Computed values

Ti2CN (space group R-3m), (11-20) surface, 7.5 Å film
functional: DFT-LDA
work function φ: 3.92 eV

(1 0 0) tetragonal rutile stannic oxide surface, 7.2 Å film
functional: RPBE+D3
conduction band minimum below the vacuum level: 6.31 eV
lab value: SnO2 (P42/mnm): electron affinity 4.8 eV

(0 0 1) AuNiSn surface (space group I4/mmm), 6.3 Å film
functional: DFT (PBEsol)
work function φ: 4.53 eV

AgNO2 (space group Imm2), sheet, 3 layers
functional: rVV10
computed Eg (direct): 1.287 eV

Al3NAs2 (space group I-4m2), arsenic-site silicon, 1 in 10
functional: DFT (PBE)
unit-cell parameter a: 3.729 Å
unit cell dimension c: 15.68 Å
average distance from the dopant site to its 4 nearest neighbors: 2.403 Å
lattice volume change on a per-atom basis: 0.031 %

manganese monosulfide (space group R-3m), sulfur-site antimony, 1 in 14
functional: DFT (PBEsol)
remark: doubtful: the moment doesn't fit the electron count, so bands are partly filled on this k-mesh
total magnetic moment per cell: 0.709 μ_B
largest atomic spin magnetic moment: 3.941 μ_B

sinoite (disilicon dinitride oxide), neutral vacancy on the silicon sublattice, 30-atom cell
functional: HSE06@PBE
computed largest spacing between adjacent energy levels near the Fermi level: 4.089 eV
computed energy separation between the highest filled and lowest empty states: 1.261 eV
total magnetic moment per cell: 4 μ_B
largest atomic spin magnetic moment: 0.365 μ_B

PbAs2Se2Te2 (space group R-3m)
functional: HSEsol
computed Eg (direct): 0.489 eV